DFT results

Within PBEsol with a finer k-mesh on r2SCAN+rVV10 geometries, a polar orthorhombic Hf0.5Zr0.5O2(111) thin film (space group Pca2_1) with iridium (111) top and bottom electrodes shorted together (6 cation planes thick, ordered alloy, fcc Ir strained to fit the film, abrupt single-domain model, polarization counted from cubic fluorite, with 1 O removed for each outermost cation at its top interface, polarized away from the top interface) (remark: the same calculation in HSE06 missed its lab check) is found to have an electron barrier (interface that the polarization points away from) of 1.37 eV, an electron barrier (interface that the polarization points toward) of 1.87 eV, a hole barrier (interface that the polarization points away from) of 2.64 eV and a hole barrier (interface that the polarization points toward) of 2.14 eV.

a shorted capacitor of polar (Pca21) Hf0.5Zr0.5O2 (001) between W(110) electrodes (8 cation planes thick, ordered alloy, bcc W strained to fit the film, single domain, polarization counted from cubic fluorite, with Ge in place of all the outermost cations at its top interface, polarized toward the top interface) was studied in PBEsol with a finer k-mesh on r2SCAN+rVV10 geometries (remark: the same calculation in HSE06 missed its lab check; an interface reacted), where its electron barrier (interface that the polarization points away from) equals 1.25 eV, its electron barrier (interface that the polarization points toward) equals 1.18 eV, its hole barrier (interface that the polarization points away from) equals 2.78 eV and its hole barrier (interface that the polarization points toward) equals 2.85 eV.

a shorted parallel-plate capacitor made of (0001)-oriented WZ Al0.86B0.14N and (111)-oriented, nitrogen-terminated NbN electrodes (monodomain ordered-alloy slab of 8 cation planes, minority cations forming zigzag chains, NaCl-structure NbN strained to be commensurate with the slab) was studied in RPBE on r2SCAN+rVV10 geometries (remark: the same calculation in HSE06 missed its lab check; an electrode reconstructed; an interface reacted), where its electron barrier (interface that the polarization points away from) equals 3.09 eV, its electron barrier (interface that the polarization points toward) equals 2.15 eV, its hole barrier (interface that the polarization points away from) equals 1.00 eV and its hole barrier (interface that the polarization points toward) equals 1.95 eV.

an MFM capacitor at V = 0 (film: Pca21 Hf0.5Zr0.5O2 (001), both electrodes: TiN (111) with Ti termination) (8 cation planes thick, ordered alloy, rock-salt TiN strained to the film, abrupt single-domain model, polarization relative to cubic fluorite, Al in place of the metal of the electrode's first plane at the top interface, polarized toward the top interface) was studied in LDA on r2SCAN+rVV10 geometries (remark: the same calculation in HSE06 missed its lab check; electrons in the film probably pin an interface's barrier; the film became distorted at an interface), where its electron barrier (interface that the polarization points away from) equals 0.81 eV, its electron barrier (interface that the polarization points toward) equals 0.22 eV, its hole barrier (interface that the polarization points away from) equals 3.18 eV and its hole barrier (interface that the polarization points toward) equals 3.76 eV.

Within LDA on r2SCAN+rVV10 geometries, a shorted capacitor of polar (Pca21) Hf0.5Zr0.5O2 (001) between Ta-ended TaN(111) electrodes (8 cation planes thick, ordered alloy, rock-salt TaN strained to fit the film, abrupt single-domain model, polarization counted from cubic fluorite, with 1/2 O added and 1/2 H added for each outermost cation at its top interface, polarized away from the top interface) (remark: the same calculation in HSE06 missed its lab check; an electrode reconstructed; a band edge may be pinned at the Fermi level) is found to have an electron barrier (interface that the polarization points away from) of 0.18 eV, an electron barrier (interface that the polarization points toward) of 1.50 eV, a hole barrier (interface that the polarization points away from) of 3.84 eV and a hole barrier (interface that the polarization points toward) of 2.52 eV.